Simulation summary

PBEsol gives Hg2Cd3SSe4 in #160 a cell volume per atom of 28 Å3/atom.